Simulation summary

When a neutral oxygen vacancy defect (10-fold site) in rhombohedral SrPuO4 in R-3m (24 atoms per supercell, pure elements as reference) is calculated with PBEsol, the defect formation enthalpy ΔHf is 0.41 eV.
When the (100) surface of AgIn5Sb in I4mm (6.6 Å film) is calculated with HSE06 (remark: doubtful: the cells may differ in a second way, such as a distortion that only some of them made, so their differences needn't come from the stated change), the E_vac − EF is 3.86 eV.
When a neutral indium vacancy defect in tetragonal PdIn2 in I4/mcm (24-atom cell, In-rich growth conditions) is calculated with optB88-vdW (remark: doubtful: it includes the strain energy of another functional's geometry), the defect formation enthalpy ΔHf is 0.94 eV.
We ran SevenNet-0 (machine-learned potential) on W6Ni7 in R-3m and found that its K0 is 289 GPa.